## Ba₂N (R-3m), +1.2% equibiaxial strain in (0001)
MACE-MPA-0 (machine-learned potential) results
energy relative to the unstrained cell: 2.065 meV/atom
mean in-plane stress, positive in tension: 0.757 GPa

## α-quartz SiO₂, +2.4% [0001] uniaxial strain
PET-MAD-S 1.6 (machine-learned potential) results
energy relative to the unstrained cell: 2.285 meV/atom
uniaxial stress, positive in tension: 2.412 GPa

## diamond-cubic Ge (Fd-3m), +1.5% biaxial strain in the (001) plane, other dimensions held
DFT-PBEsol results
energy relative to the unstrained cell: 4.574 meV/atom
mean in-plane stress, positive in tension: 2.198 GPa

## magnesite (MgCO3) (R-3c), +1% biaxial strain in the (0001) plane
PET-MAD-S 1.6+D3(BJ) (machine-learned potential) results
energy relative to the unstrained cell: 1.653 meV/atom
mean in-plane stress, positive in tension: 2.855 GPa